Calculated properties

OH-terminated amorphous SiO2 (4.1 OH nm⁻²), butylamine adsorbed, A = 1.45 nm², P = 10 Pa by transition-state theory on ωB97M-V//r2SCAN+rVV10 (remark: not checked against measurements; one patch of a glass that a learned potential made; the slab has a lower form) => base-10 logarithm of the equilibrium fractional coverage of the intact adsorbate at 250 °C, without reactions -2.6